DFT results

Q: What does PBEsol give for ordered Zr2In0.5Al0.5N in P-6m2 ((0001)-plane biaxial strain: +2%)?
A: The DOS within ~0.2 eV of E_F is 0.385 states/eV per atom, the strain energy per atom is 10.51 meV per atom and the mean in-plane stress σ_∥ (positive = tensile) is 5.270 GPa.

Task: estimate the PBE result for Ge4SnC3 in P3m1 ((0001)-plane biaxial strain: +1.5%).
Answer: DOS within ~0.2 eV of E_F 0.208 states/eV per atom, strain energy per atom 4.528 meV per atom and mean in-plane stress σ_∥ (positive = tensile) 3.089 GPa